Computed values

With r2SCAN+rVV10, we obtain for the etch step (*Ge)2(*GeH)GeH + Br(g) → (*Ge)2(*GeH)Ge• + HBr(g) (Br• taking H) on Ge(100)-(2×1), with one H on each dimer atom (1.28 nm² cell) (remark: the path is probably at a poor site; without the halogen atom's spin-orbit coupling) a zero-point contribution to ΔE_rxn from separated reactants to separated products of -0.04 eV.